Simulation summary

crystal & symmetry & case & functional & remark & result \\
\hline
Li4Ag2InBi & #160 & (11-20) surface, film thickness 9.3 Å & DFT (PBEsol) & - & N(E) within ~0.2 eV of E_F 0.361 states/eV per atom \\
BaSi & - & (100) film, about 7 Å thick, with Sr for the outermost Ba & r²SCAN+D4 & - & N(E) within ~0.2 eV of E_F 0.680 states/eV per atom \\
Au2TlGa3 & #42 & - & PET-OMAD-S (machine-learned potential) & - & average volume per atom 19.2 A^3/atom \\
Pb4SnSe5 & #139 & - & DFT (PBEsol) & - & formation energy -0.52 eV atom⁻¹ \\
LiAgTa2Te6 & C2/m & (010) surface, 7.3 Å film & DFT (r2SCAN) & doubtful: it includes the strain energy of another functional's geometry & surface energy σ 0.50 J m-2 \\
MgSnO2 & Cm & F substituting for O (site 5 of 6), 1 in 16 & r²SCAN+D3(BJ) & - & a-axis lattice constant 11.95 Å; unit-cell parameter b 7.721 Å; c lattice constant 6.057 Å; average of the 4 shortest interatomic distances from the doping site 2.315 Å; relative change in mean atomic volume 1.821 % \\
In2Ga2AlP5 & #44 & (0 1 0) surface, film thickness 7.9 Å & DFT (PBEsol) & - & avg. NN distance r_NN 2.381 Å; slab thickness d between the centres of the outermost atoms 6.506 Å; minimum distance between any two atoms 2.327 Å \\
rock-salt titanium mononitride & - & (0 0 1) surface, film thickness 14.7 Å & DFT (PBEsol) & - & N(E) within ~0.2 eV of E_F 0.440 states/eV per atom \\
delta-AuSn & - & neutral tin on the gold site (SnAu), calculated in a cell of 32 atoms & DFT (PBEsol) & - & average outward displacement of the defect's nearest neighbors 0.097 Å; largest displacement of a host atom 0.131 Å \\
ordered Ga0.5Al0.5N & #26 & - & DFT (PBEsol) & - & formation energy -1.05 eV atom⁻¹ \\
anti-CdCl2-type Cs2O & R-3m & (11-20) surface, 10.3 Å film & HSE06@PBE & - & VBM depth below vacuum 3.31 eV \\
ScRuGe & #189 & (10-10) surface, film thickness 17.8 Å & PET-OMAD-S (machine-learned potential) & - & surface energy σ 2.10 J m-2 \\
Hf4C3N & Pm-3m & Se substituting for C, 1 in 12 & DFT (r2SCAN) & - & N(E) within ~0.4 eV of E_F 0.171 states/eV per atom \\
CaCdGeP2 & #186 & (11-20) surface, film thickness 7.9 Å & PBE0+D3(BJ)-ATM & doubtful: the step to a band edge, which was taken from another method's bands, may not hold here & calculated bandgap 0.92 eV \\
HfTiN & #31 & - & DFT (PBE) & - & N(E) within ~0.4 eV of E_F 0.501 states/eV per atom \\
Ge4Bi3SbTe10 & Pm & - & HSE06@PBE & doubtful: the k-points may have missed a band edge, or a crossing of bands & calculated bandgap 0.83 eV \\
ordered GaTe0.25Se0.75 & #8 & isolated sheet, 1 monolayer & DFT (LDA) & doubtful & VBM depth below vacuum 5.83 eV \\
HfO2 & - & (100) film, about 7 Å thick & hybrid DFT (HSE06) & - & calculated bandgap 5.28 eV \\
potassium fluoride & #225 & neutral fluorine vacancy (VF), fluorine-rich, 32 atoms/cell & DFT (PBEsol) & - & formation energy E_f 6.26 eV \\
NiAs-type lanthanum monoiodide & - & (11-20) surface, film thickness 6.0 Å & DFT (PBE) & - & surface energy σ 0.56 J m-2 \\
B2AsSb & P-4m2 & - & DFT (PBEsol) & - & calculated bandgap 0.83 eV \\
Sc2In2AlN5 & #160 & neutral indium on the aluminum site (InAl), relative to the pure elements, supercell of 40 atoms & DFT (PBE) & doubtful: it includes the strain energy of another functional's geometry & formation energy E_f 3.44 eV \\
magnesium diselenite & #60 & - & DFT (PBEsol) & - & formation energy -1.42 eV atom⁻¹ \\
Y2GaN3 & #146 & - & PET-OMat-S+D3(BJ) (machine-learned potential) & - & G_H 38.82 GPa; Hill Young's modulus E_H 105.5 GPa; elastic constant C11 178.0 GPa; elastic constant C12 126.8 GPa; elastic constant C13 97.58 GPa; elastic constant C33 144.4 GPa \\